Simulation summary

r2SCAN+rVV10 predicts that CuRb2Br5 (I4mm, No. 107) has an E_hull of 33 meV/atom, an atomization energy per atom of 2.80 eV per atom and a ρ of 4.04 g/cm³.